We ran r2SCAN+rVV10 on tetragonal Ba₄Sb₂F (I4/mmm) and found that its states at the Fermi level per eV per atom of its element (Ba 5d) is 1.14, its states at the Fermi level per eV per atom of its element (Sb 5s) is 0.007, its states at the Fermi level per eV per atom of its element (Sb 5p) is 0.084 and its states at the Fermi level per eV per atom of its element (F 2p) is 0.036.
We ran r²SCAN on Ni3In (Pmmn) and found that its states at the Fermi level per eV per atom of its element (Ni 3d) is 0.99, its states at the Fermi level per eV per atom of its element (In 5s) is 0.058 and its states at the Fermi level per eV per atom of its element (In 5p) is 0.24.
When tetragonal MgZr (P4/nmm) is calculated with r²SCAN, the states at the Fermi level per eV per atom of its element (Zr 4d) is 0.80.
We ran r²SCAN on orthorhombic Y₂Pt₂Zn (Immm) and found that its states at the Fermi level per eV per atom of its element (Y 4d) is 0.80, its states at the Fermi level per eV per atom of its element (Pt 5d) is 0.14 and its states at the Fermi level per eV per atom of its element (Zn 3d) is 0.009.
When monoclinic Ta₂V₃Mo₆ (C2/m) is calculated with r²SCAN, the states at the Fermi level per eV per atom of its element (Ta 5d) is 0.54, the states at the Fermi level per eV per atom of its element (V 3d) is 0.80 and the states at the Fermi level per eV per atom of its element (Mo 4d) is 0.36.
When orthorhombic V₁₃Al₃ (Amm2) is calculated with r²SCAN, the states at the Fermi level per eV per atom of its element (V 3d) is 0.84 and the states at the Fermi level per eV per atom of its element (Al 3p) is 0.12.
When orthorhombic Zr₅In₂Ge₂ (Cmce) is calculated with r²SCAN, the states at the Fermi level per eV per atom of its element (Zr 4d) is 0.80, the states at the Fermi level per eV per atom of its element (In 5s) is 0.029, the states at the Fermi level per eV per atom of its element (In 5p) is 0.23, the states at the Fermi level per eV per atom of its element (Ge 4s) is 0.011 and the states at the Fermi level per eV per atom of its element (Ge 4p) is 0.051.
We ran r²SCAN on orthorhombic La₂Ir₅Ge₃ (Ibam) and found that its states at the Fermi level per eV per atom of its element (La 5d) is 0.58, its states at the Fermi level per eV per atom of its element (La 4f) is 0.087, its states at the Fermi level per eV per atom of its element (Ir 5d) is 0.54, its states at the Fermi level per eV per atom of its element (Ge 4s) is 0.054 and its states at the Fermi level per eV per atom of its element (Ge 4p) is 0.28.
When antiperovskite Fe₃SnN (Pm-3m) is calculated with r²SCAN, the states at the Fermi level per eV per atom of its element (Fe 3d) is 0.75, the states at the Fermi level per eV per atom of its element (Sn 5s) is 0.18, the states at the Fermi level per eV per atom of its element (Sn 5p) is 0.17 and the states at the Fermi level per eV per atom of its element (N 2p) is 0.14.
When orthorhombic Sc₃OsZn₂ (Cmmm) is calculated with r²SCAN, the states at the Fermi level per eV per atom of its element (Sc 3d) is 0.47, the states at the Fermi level per eV per atom of its element (Os 5d) is 0.17 and the states at the Fermi level per eV per atom of its element (Zn 3d) is 0.011.
When orthorhombic SrMg₂Pt (Cmcm) is calculated with r²SCAN, the states at the Fermi level per eV per atom of its element (Sr 4d) is 0.78 and the states at the Fermi level per eV per atom of its element (Pt 5d) is 0.16.
When orthorhombic Sr₂NiAgSn₄ (Amm2) is calculated with r²SCAN, the states at the Fermi level per eV per atom of its element (Sr 4d) is 0.33, the states at the Fermi level per eV per atom of its element (Ni 3d) is 0.51, the states at the Fermi level per eV per atom of its element (Ag 4d) is 0.084, the states at the Fermi level per eV per atom of its element (Sn 5s) is 0.052 and the states at the Fermi level per eV per atom of its element (Sn 5p) is 0.39.